Computed values

chlorinated α-Al2O3(0001), with 5.1 terminal Cl and 5.1 bridging OH per nm², surface O atom (bonded to 3 Al; 2.8 Å below the surface's top heavy atom; one of 14 alike) by HSE06 ΔSCF on r2SCAN+rVV10 geometries (remark: its lab check passed, but had no case like this) => O 1s ionization potential (IP, relative to vacuum, aligned to one experimental line) 537.72 eV, O 1s relative binding energy (substrate line set to zero) -0.36 eV
α-cristobalite SiO2(101) with 4.9 single silanols per nm², surface O atom (bonded to Si; accepting an H bond from N, accepting 2 H bonds from O; 0.3 Å below the adsorbate-free surface's top heavy atom) beside reacted N,N'-dimethylacetamidine (turned into C4H11N2 (with H from the slab, with no bond to the surface)), coverage 0.61 per nm² by r2SCAN ΔSCF on r2SCAN+rVV10 geometries (remark: its lab check passed, but had no case like this; other products may be lower) => O 1s binding energy (referenced to the vacuum level of the adsorbate-free surface, calibrated to one measured line) 535.50 eV, O 1s relative binding energy (substrate line set to zero) -2.48 eV, O 1s core-level shift excluding final-state screening, relative to the same line of the substrate -1.80 eV, final-state contribution to the O 1s core-level shift relative to the substrate peak -0.68 eV
monoclinic HfO2(-111) hydroxylated to 2.3 bridged and 2.3 terminal OH groups/nm², O atom (bonded to C and Hf; accepting an H bond from O) of intact adsorbed Hf(OMe)4, at a coverage of 0.76/nm² by HSE06 ΔSCF on r2SCAN+rVV10 geometries (remark: its lab check passed, but had no case like this; a bond of the surface opens) => O 1s binding energy (referenced to the vacuum level of the adsorbate-free surface, calibrated to one measured line) 535.98 eV, O 1s relative binding energy (substrate line set to zero) 0.78 eV